{"formula": "ferroelectric SBT", "case": "point defect Na_Bi", "xc": "DFT-r2SCAN", "remark": "this charge state isn't settled", "μ_Na in the PAW sphere at defect charge state q = +3 [Bohr magnetons]": 0.00, "μ_Na in the PAW sphere at defect charge state q = +1 [Bohr magnetons]": 0.00}